Calculations on hexagonal close-packed terbium with r²SCAN (remark: metallic, and in good metals electrons carry most of the heat) yield a bulk over shear modulus of 1.53, a longitudinal sound speed of 3.07 km/s, a transverse sound speed of 1.81 km/s, a mean sound speed of 2.01 km/s, a Debye temperature of 187 K and a minimum lattice thermal conductivity of 0.36 W/(m K). In experiments on it, the longitudinal speed of sound is 2.92 km/s (hcp), the transverse speed of sound is 1.7 km/s and the Debye temperature is 176 K (calorimetric, limit T to 0 K). Calculations on Fr2TaOCl5 in #107 with r2SCAN+rVV10 yield a mean Bader basin volume (Fr) of 40.5 Å³, a mean Bader basin volume (Ta) of 10.8 Å³, a mean Bader basin volume (O) of 20.3 Å³ and a mean Bader basin volume (Cl) of 30.9 Å³.